We ran transition-state theory on r²SCAN+rVV10 on the reaction Sn-O + H2O → Sn-OH + H-O of one molecule with one Sn-O bond in non-crystalline ZnSnO₃ (at one 2.02 Å bond picked for a low transition state, with the attacked Sn bonded to 5 O, and the leaving O to 1 Zn and 2 Sn at angles of 117° and 141° to the bond) (remark: not checked against measurements; a learned potential made the glass; other bonds change too; may be several orders of magnitude too high; the search is unsure in glasses with a metal; rough, as the saddle's unstable mode wasn't resolved; the energy may include a settling of the glass; no tunnelling or back reaction) and found that its log10 of the rate per bond in s⁻¹ (in equilibrium with the gas at 1 bar, 25 °C) is -1.3.
When the reaction Nb-O + NH3 → Nb-NH2 + H-O of one molecule with one Nb-O bond in non-crystalline Nb₂O₅ (at one 3.39 Å bond picked for a low transition state, with the attacked Nb bonded to 5 O, and the leaving O to 2 Nb at angles of 113° and 134° to the bond) is calculated with transition-state theory on r²SCAN+rVV10 (remark: not checked against measurements; a learned potential made the glass; other bonds change too; the search is unsure in glasses with a metal; the attacked bond doesn't fully break; counted from a lower form of the glass; no tunnelling or back reaction), the log10 of the rate per bond in s⁻¹ (in equilibrium with the gas at 1 bar, 400 °C) is 5.3 and the log10 of the rate per bond in s⁻¹ (in equilibrium with the gas at 1 bar, 900 °C) is 5.2.
We ran transition-state theory on r²SCAN+rVV10 on the reaction Si-H + HBr → Si-Br + H2 of one molecule with one Si-H bond in hydrogenated amorphous silicon, with 10% H (modelled as H12Si108) (at one 1.5 Å bond picked as typical, with the attacked Si bonded to H at 1.50, Si at 2.38, Si at 2.39 and Si at 2.41 Å, and the leaving H to 1 Si) (remark: not checked against measurements; a learned potential made the glass; some cells of the glass have a lower form; may be several orders of magnitude too high; no tunnelling or back reaction) and found that its log10 of the rate per bond in s⁻¹ (in equilibrium with the gas at 1 bar, 25 °C) is -17.5.
When the reaction Ga-O + NH3 → Ga-NH2 + H-O of one molecule with one Ga-O bond in non-crystalline InGaZnO₄ (at one 1.84 Å bond picked as typical, with the attacked Ga bonded to 4 O, and the leaving O to 2 Ga and 1 Zn at angles of 115° and 122° to the bond) is calculated with transition-state theory on r²SCAN+rVV10 (remark: not checked against measurements; a learned potential made the glass; other bonds change too; may be several orders of magnitude too high; the search is unsure in glasses with a metal; the attacked bond doesn't fully break; includes a lasting rearrangement of the glass; no tunnelling or back reaction), the log10 of the rate per bond in s⁻¹ (in equilibrium with the gas at 1 bar, 25 °C) is -28.7.